Computed values

[DFT (r2SCAN)] nitrogen-vacancy–fluorine complex near the interface of SiO2-capped polar GaN, 3.9 Å into the GaN from interface 1, the Ga face, (0001), of GaN against SiO2 (remark: one site in one model; a metastable level in HSE06; the same calculation in HSE06 missed its lab check): transition level above valence band of GaN (+2/+1) = 2.12 eV, transition level above valence band of GaN (+1/0) = 1.77 eV
[hybrid DFT (HSE06)] a Ga vacancy near the interface of Al2SiO5 on GaN(0001), 6.1 Å into the GaN from interface 1, the Ga face, (0001), of GaN against Al2SiO5, at a site bonded to 4 N (remark: one site in one model; the defect moves or rebonds away from this site; not converged with the cell's size; an unsure charge correction; this method missed its lab check): transition level above valence band of GaN (+4/+3) = 0.33 eV, transition level below conduction band of GaN (+4/+3) = 2.88 eV, transition level above valence band of amorphous Al2SiO5 (+4/+3) = 1.11 eV, transition level below conduction band of amorphous Al2SiO5 (+4/+3) = 4.60 eV
[HISS] nitrogen-vacancy–hydrogen complex near the interface of Si3N4-capped polar GaN, 1.5 Å into the amorphous Si3N4 from interface 1, the Ga face, (0001), of GaN against Si3N4 (remark: one site in one model; the passivant doesn't stay bonded at the defect; the defect moves or rebonds away from this site; the same calculation in HSE06 missed its lab check): transition level above valence band of GaN (+2/0) = 2.07 eV